Computed values

According to DFT-PBE, the (100) surface plane of Hf3TiNb2N6 [C2/m] (6.7 Å thick film) has an average DOS within approximately ±0.2 eV of the Fermi level of 0.418 states/eV per atom.
At the DFT-PBE level, the (11-20) surface of TaNbN2 [P-6m2] (4.5 Å film) shows an average DOS within approximately ±0.2 eV of the Fermi level of 0.709 states/eV per atom.
According to DFT-PBE, SrAgCoAs2 [P4/nmm] has an average DOS within approximately ±0.2 eV of the Fermi level of 0.492 states/eV per atom, a VRH shear modulus G of 40.08 GPa, a Young's modulus (Voigt–Reuss–Hill average) of 102.9 GPa, an elastic constant C11 of 132.6 GPa, an elastic constant C12 of 49.08 GPa and an elastic constant C13 of 54.91 GPa.
At the DFT (LDA) level, the (110) surface plane of CsCl-type AlRu (10.5 Å thick film) shows an average DOS within approximately ±0.2 eV of the Fermi level of 0.932 states/eV per atom.
According to DFT-PBE, orthorhombic PdGe has an average DOS within approximately ±0.2 eV of the Fermi level of 0.258 states/eV per atom.
According to DFT-PBEsol, the (110) surface of PtHgSn [F-43m] (6.8 Å film) has an average DOS within approximately ±0.2 eV of the Fermi level of 0.597 states/eV per atom.
According to optB88-vdW, NbSSe [R3m] has an average DOS within approximately ±0.2 eV of the Fermi level of 0.900 states/eV per atom and a Fermi velocity averaged over the Fermi surface of 2.284 10⁵ m/s.
According to revPBE, the (0001) surface plane of ω-Hf (13.1 Å thick film) has an average DOS within approximately ±0.2 eV of the Fermi level of 0.680 states/eV per atom.
At the DFT-PBEsol level, NiAs-type SnCu [P63/mmc] shows an average DOS within approximately ±0.2 eV of the Fermi level of 0.312 states/eV per atom and a Fermi velocity averaged over the Fermi surface of 11.32 10⁵ m/s.
According to DFT (r2SCAN), the (101) surface plane of SrCo2As2 [I4/mmm] (11.1 Å thick film) has an average DOS within approximately ±0.2 eV of the Fermi level of 0.763 states/eV per atom.
According to revPBE, a thin film exposing the (110) face of Ti2HgSn (~7 Å thick ({101} of the parent tetragonal lattice), outermost Hg replaced by Zn) has an average DOS within approximately ±0.2 eV of the Fermi level of 0.855 states/eV per atom, a spin polarisation near the Fermi level of -8.99 % and a largest local magnetic moment (spin contribution) of 0.724 Bohr magnetons.
According to WC, the (10-10) surface plane of ZrN [P63/mmc] (8.2 Å thick film) has an average DOS within approximately ±0.2 eV of the Fermi level of 0.360 states/eV per atom.